Q: What does HSE06 hybrid DFT give for a near-interface Si vacancy in SiO2/Si(111) (7.8 Å into Si from interface 2, 4-fold Si-coordinated site) (remark: one site in one model; one charge is only metastable; this method missed its lab check)?
A: The transition level above valence band of Si (+2/+1) is -0.10 eV, the transition level below conduction band of Si (+2/+1) is 1.23 eV, the transition level above valence band of amorphous SiO2 (+2/+1) is 3.55 eV and the transition level below conduction band of amorphous SiO2 (+2/+1) is 3.92 eV.

Task: estimate the HSE06 hybrid DFT result for interstitial hydrogen near the interface between Si3N4 and Si(111) (distance to interface 1 = 5.4 Å, in a-Si3N4, CN(N) = 1 at q = +1, CN(Si) = 1 at q = -1) (remark: one site in one model; its depth differs with its charge; this method missed its lab check).
Answer: transition level above valence band of Si (+1/-1) 0.95 eV, transition level below conduction band of Si (+1/-1) 0.17 eV, transition level above valence band of amorphous Si3N4 (+1/-1) 2.42 eV and transition level below conduction band of amorphous Si3N4 (+1/-1) 2.03 eV

Q: What does HSE06 hybrid DFT give for interstitial B near the interface of HfO2/SiO2 on Si(001) (model 2) (0.0 Å into the amorphous SiO2 from interface 3, the second interface of SiO2 with HfO2, bonded to 2 O at charge +3, bonded to 2 Hf + 1 O at charge -1) (remark: one site in one model; one charge is only metastable; includes a wider rearrangement of the stack; the defect moves or rebonds away from this site; not converged with the cell's size; its depth differs with its charge; this method missed its lab check)?
A: The transition level above valence band of Si (+3/+1) is -0.81 eV, the transition level below conduction band of Si (+3/+1) is 1.94 eV, the transition level above valence band of amorphous HfO2 (+3/+1) is 1.94 eV, the transition level below conduction band of amorphous HfO2 (+3/+1) is 3.62 eV, the transition level above valence band of amorphous SiO2 (+3/+1) is 2.77 eV and the transition level below conduction band of amorphous SiO2 (+3/+1) is 4.70 eV.

Task: estimate the HSE06 hybrid DFT result for interstitial Si near the interface of Si4O5N2 on Si(001) (4.4 Å into the amorphous Si4O5N2 from interface 1, bonded to 1 N + 1 O at charge +2, bonded to 1 H + 1 N + 1 O + 1 Si at charge 0) (remark: one site in one model; one charge is only metastable; this method missed its lab check).
Answer: transition level above valence band of Si (+2/+1) -0.45 eV, transition level below conduction band of Si (+2/+1) 1.58 eV, transition level above valence band of amorphous Si4O5N2 (+2/+1) 1.91 eV and transition level below conduction band of amorphous Si4O5N2 (+2/+1) 4.10 eV

Task: estimate the HISS result for a near-interface N–H complex (N on the Si site) in HfO2/Si(001) (d = 1.8 Å into Si, interface 1: upper Si(001)/HfO2) (remark: one site in one model; one charge is only metastable; the passivant doesn't stay bonded at the defect; includes a wider rearrangement of the stack; its depth differs with its charge; the same calculation in HSE06 missed its lab check).
Answer: transition level above valence band of Si (+2/0) -1.59 eV, transition level above valence band of Si (+1/0) -3.28 eV and transition level above valence band of Si (0/-1) 2.63 eV

Task: estimate the HSE06 hybrid DFT result for B incorporated in place of trivalent Si (bonded to three Si) near the interface of the Si2N2O/Si(001) stack (in the silicon, 1.0 Å away from interface 2) (remark: one site in one model; this method missed its lab check).
Answer: transition level above valence band of Si (0/-1) 0.88 eV

Q: What does HSE06 hybrid DFT give for an O vacancy near the interface of ZrO2/SiO2 on Si(001) (amorphous SiO2 at its second interface with ZrO2 (interface 3), 1.7 Å into the SiO2, Si coordination 2) (remark: one site in one model; includes a wider rearrangement of the stack; not converged with the cell's size; this method missed its lab check)?
A: The transition level above valence band of Si (+2/0) is 0.16 eV, the transition level below conduction band of Si (+2/0) is 0.97 eV, the transition level above valence band of amorphous ZrO2 (+2/0) is 3.46 eV, the transition level below conduction band of amorphous ZrO2 (+2/0) is 1.61 eV, the transition level above valence band of amorphous SiO2 (+2/0) is 3.99 eV and the transition level below conduction band of amorphous SiO2 (+2/0) is 3.49 eV.